Simulation summary

a 3-atom Mn cluster on Cu(111), lowest form found, unreacted with the surface | RPBE (remark: the same calculation in r2SCAN+rVV10 missed its lab check) | binding energy per atom against isolated adatoms (positive if bound): 0.18 eV | energy to detach one atom as an isolated adatom: 0.50 eV | binding energy per atom against free atoms (positive if bound): 2.22 eV
the reaction Rh(CH2CHCHCH2)(Cp)* → Rh(CH2CHCCH2)(Cp)* + H* on Rh(111) | optB88-vdW//rev-vdW-DF2 (remark: the same calculation in rev-vdW-DF2 missed its lab check) | activation barrier from the adsorbed reactant: 0.76 eV | energy of the transition state relative to the gas-phase reactant: -2.04 eV
electron-induced dipolar dissociation of gaseous MoO$_2$Br into O⁻ and MoOBr⁺ | PBE0-D3(BJ)//ωB97X-D3(BJ) (remark: not checked against measurements) | thermochemical threshold energy at 0 K: 12.86 eV
an isolated pair of neutral Ar and Ti atoms, lowest electronic state found | scalar-relativistic r2SCAN | highest occupied orbital energy (3 Å apart): -2.70 eV
2H-tungsten disulfide, Zn$_{W}$ | hybrid DFT (HSE06) (remark: a lower state may be missing) | zero phonon line (hole capture at charge -2): 1.09 eV | relaxation energy (hole capture at charge -2): 0.06 eV | emission peak if radiative (hole capture at charge -2): 1.03 eV | emission width at 300 K (hole capture at charge -2): 0.13 eV
BaCl⁺ formation from gas-phase BaCl$_2$ (e⁻ + BaCl$_2$ → BaCl⁺ + Cl + 2e⁻) | CCSD(T)//ωB97X-D3(BJ) (remark: not checked against measurements) | thermochemical threshold energy at 0 K: 9.93 eV
α-gallium nitride, migration of the silver interstitial, path: the lowest for long-range travel within one plane, charge +1 | DFT (PBEsol) (remark: a rival form or path lies close; not checked against measurements) | migration volume (positive if pressure raises the barrier): 0.2 Å³ | slope of the migration barrier with tensile biaxial strain in the (001) plane: -50 meV/% | slope of the migration barrier with tensile strain under uniaxial stress along [100] (minimum over orientations): -22 meV/% | slope of the migration barrier with tensile strain under uniaxial stress along [100] (maximum over orientations): -6 meV/%
ruthenium thermal ALD on Ru(0001), precursor Ru(PF$_3$)$_5$, second reactant NH$_3$, third reactant H$_2$, doses: 10 Pa for 2 s then 100 Pa for 10 s then 100 Pa for 10 s, with 5 s purges | a mean-field microkinetic model on rev-vdW-DF2 (worse than guessing on published processes) (remark: this model missed its lab check; no growth of Ru; that may be false, as this functional puts deposition too far uphill) | net Ru growth per cycle (100 °C): 0.00 atoms/nm² | net Ru growth per cycle (200 °C): 0.00 atoms/nm² | net Ru growth per cycle (300 °C): 0.00 atoms/nm² | net Ru growth per cycle (400 °C): 0.00 atoms/nm²
the gas-phase dissociative electron attachment e⁻ + In(NMe2) → In + NMe2⁻ | CCSD(T)//ωB97X-D3(BJ) (remark: not checked against measurements) | thermochemical threshold energy at 0 K: 2.02 eV
a vacancy of Se beside a vacancy of Se in free-standing monolayer PdSe2 (pentagonal) | hybrid DFT (HSE06) (remark: may be a broken-symmetry spin state; such sites, shapes and spins missed their lab check) | net spin moment (charge 0): 0.0 μB | net spin moment (charge -1): 1 μB | net spin moment (charge -2): 0.0 μB
the reaction Ir(CH2CHCH2)(CH2CHCH)* → Ir(CH2CHCH2)* + CH2CHCH* on Si-terminated IrSi(011) (axes b < a < c) | r2SCAN+rVV10//rev-vdW-DF2 (remark: the same calculation in rev-vdW-DF2 missed its lab check; the barrier may be too low, as DFT didn't follow the whole path) | activation barrier from the adsorbed reactant: 0.32 eV
rutile-type TiO$_2$ with 2 substitutional Y on the Ti sublattice and 1 vacancy on the O sublattice per 8-formula-unit cell, lowest arrangement found, (101) film clamped to the lattice of MoO2, space group P1, the ideal rutile cell's axes | DFT-LDA (remark: not checked against measurements) | lattice constant a: 4.631 Å | lattice constant b: 4.823 Å | lattice constant c: 3.094 Å | volume per formula unit: 34.35 Å³ | largest deviation of a cell angle from 90°: 6.2 degrees
La:Hf$_{0.5}$Zr$_{0.5}$O$_2$, monoclinic P21/c, with La on 6.25% of cation sites, compensating V_O on 1.56% and uncompensated V_O on 3.12% of O sites, stress-free, one quasi-random Hf15Zr15La2O61 cell | hybrid DFT (HSE06) (remark: not checked against measurements) | mean static permittivity (at fixed strain): 19.2 | mean optical permittivity: 4.77 | lowest principal static permittivity (at fixed strain): 16.2 | middle principal static permittivity (at fixed strain): 19.7 | highest principal static permittivity (at fixed strain): 21.6
β-Si3N4(0001) with 6.0 NH2 and 6.0 NH per nm², reaction N-H* + Zr(NEtMe)4 → N-Zr(NEtMe)3* + HNEtMe (first ligand exchange), 1.50 nm² cell | r2SCAN+rVV10 (remark: not checked against measurements) | adsorption energy before reaction (negative if bound): -0.92 eV | reaction energy (from the separated reactants to the separated products): -0.58 eV | reaction energy (from the separated reactants to the separated products, at the best site found): -0.68 eV | reaction energy (from the separated reactants to the adsorbed products, before desorption): -0.53 eV
gas-phase dissociation Sn(OH)(dmamp) → Sn(OH) + dmamp, dmamp: 1-dimethylamino-2-methyl-2-propoxo | PBE0-D3(BJ)//ωB97X-D3(BJ) (remark: not checked against measurements) | bond dissociation energy at 0 K: 3.96 eV
SiHOC(CH$_3$)(CHC(CH$_3$)(O)) adsorbed on the Ir(111) surface | r2SCAN+rVV10//rev-vdW-DF2 (remark: the same calculation in rev-vdW-DF2 missed its lab check) | formation energy (against CH4(g), H2O(g), SiH4(g) and H2(g)): 1.96 eV
amorphous In-Ga-Zn oxide (In:Ga:Zn = 4:1:1), In atom (bonded to 5 O at 2.04 to 2.23 Å), defect-free, quenched sample 4 | r2SCAN with semicore states (remark: such values missed their lab check, which had only other elements; a learned potential made the glass) | quadrupole coupling C_Q of ¹¹⁵In: -221 MHz
the gas-phase dissociative electron attachment e⁻ + SiH3(Me-amd) → SiH2(Me-amd)⁻ + H, Me-amd: N,N'-dimethylacetamidinato | CCSD(T)//ωB97X-D3(BJ) (remark: not checked against measurements) | thermochemical threshold energy at 0 K: 2.33 eV
the aqueous equilibrium [Sr(H2O)9]²⁺ + C2H4O7P2⁴⁻ ⇌ [Sr(C2H4O7P2)(H2O)5]²⁻ + 4 H2O, ligand, in any protonation state: 1-hydroxyethane-1,1-diphosphonate | LC-ωPBE-D3(BJ)/SMD//B3LYP-D4 with no outer waters (remark: the same calculation in ωB97M-V/SMD missed its lab check; the method's mean absolute error on like measurements is 8.8 log units) | log10 of the binding constant at 25 °C: 20.8
(001) TiO$_2$/GeO$_2$ SL (anatase), 2 and 2 cation planes in turn, stress-free, space group P21/m | HSE06 on r2SCAN+rVV10 geometries (remark: not checked against measurements) | calculated band gap: 3.8 eV
surface reaction HF(ads) → F(ads) + H(ads) on Si-terminated Mo$_5$Si$_3$(110) | harmonic transition-state theory on rev-vdW-DF2 (remark: this method missed its lab check on barriers) | log10 of the forward rate constant in s⁻¹ (200 °C): 9.5 | log10 of the forward rate constant in s⁻¹ (300 °C): 9.8 | log10 of the forward rate constant in s⁻¹ (400 °C): 10.1 | log10 of the backward rate constant in s⁻¹ (300 °C, per site at unit coverages): -1.8 | log10 of the reaction probability per collision from the gas (300 °C): -2.2
SiHI$_3$* -> SiI$_3$* + H* on δ-Ni$_2$Si(100) with Ni termination, in the b < a < c setting | r2SCAN+rVV10//rev-vdW-DF2 (remark: not checked against measurements) | reaction energy (each species adsorbed separately): -0.73 eV
In-substituted AlN in the layered hexagonal phase, kept flat, with In at 33.3% cation-site occupancy, clamped to the wurtzite phase's (0001) plane at -1% biaxial strain, one quasi-random Al32In16N48 cell | r2SCAN+rVV10 (remark: not checked against measurements) | lattice constant a: 3.209 Å | lattice constant c: 5.062 Å
gas-phase dissociative ionization e⁻ + GaMe2(SMe) → GaMe2 + SMe⁺ + 2 e⁻ | B2GP-PLYP-D3(BJ)//ωB97X-D3(BJ) (remark: not checked against measurements) | thermochemical threshold energy at 0 K: 12.72 eV